Calculated properties

Zn2AlCr3Se8 in R-3m | r²SCAN | Zn 3d orbital occupancy per atom: 10 | zinc 3d band centre (filled states only, valence band top at zero): -6.89 eV | Al 3p orbital occupancy per atom: 1.7 | Cr 3d orbital occupancy per atom: 4.7 | chromium 3d band centre (filled states only, valence band top at zero): -2.09 eV | Se 4p orbital occupancy per atom: 4.8
K₂NaTaTe₄ in I4̄2m, #121 | r²SCAN+rVV10 | Te 5p orbital occupancy per atom: 4.7 | tellurium 5p band centre (filled states only, valence band top at zero): -1.67 eV